- TiMnB₃C (Pbam): PBE magnetic moment per atom 0.00 μ_B/atom
- VWSSe3 (P3m1), on the lattice of TaWSSe3: PBE+D3(BJ) magnetic moment per atom 0.15 μ_B/atom
- Heusler Ni₂MnSi: LDA magnetic moment per atom 0.88 μ_B/atom
- niobium vanadium oxide Nb₃VO₈ (P2/m), biaxial ε_∥ = -4.5%, (001) plane: PBEsol magnetic moment per atom 0.17 μ_B/atom
- calcium yttrium chromium oxide CaY₂CrO₆ (R3̄), P = 4 GPa: LAK magnetic moment per atom 0.20 μ_B/atom
- Zr₃V₂S₂Se₈ (P3m1): vdW-DF-cx magnetic moment per atom 0.14 μ_B/atom
- Sr₂GeVO₆ (P3̄m1): r2SCAN+rVV10 magnetic moment per atom 0.10 μ_B/atom
- cubic perovskite rubidium manganese trifluoride, (001) plane strained biaxially by +2.4%, remaining dimensions unchanged: PBE magnetic moment per atom 0.00 μ_B/atom
- rubidium silver titanium fluoride Rb₂AgTiF₆ (Fm3̄m): HSE06 magnetic moment per atom 0.10 μ_B/atom
- cesium rubidium iron arsenide CsRbFe₄As₄ (Cmmm), (100) plane strained biaxially by -3.6%, remaining dimensions unchanged: LDA magnetic moment per atom 0.34 μ_B/atom
- B1 ferrous oxide, initial space group I4/mmm: PBE magnetic moment per atom 2.00 μ_B/atom
- vanadium tungsten sulfide VWS₄ (P6̄m2), P = 1 GPa: PBE+D3(BJ) magnetic moment per atom 0.12 μ_B/atom
- BiVO₂Se₂ (P6̄m2): PBE+D3(BJ) magnetic moment per atom 0.06 μ_B/atom
- manganese bismuth telluride MnBi₂Te₄ (R3̄m), -4.5% axial strain in the [112̄0] direction: PBE+D3(BJ) magnetic moment per atom 0.71 μ_B/atom
- cubic Mn3Ga (Fm-3m), +4.5% uniaxial strain along [110], other dimensions held: PBE magnetic moment per atom 0.01 μ_B/atom; vs experiment: Mn3Ga (cubic D0_3, Fm-3m): saturation moment per atom 0.133 μB (film, 300 K, on V-buffered MgO, possible atomic disorder)
- vanadium nickel silicide VNiSi (F4̄3m): PBE magnetic moment per atom 0.30 μ_B/atom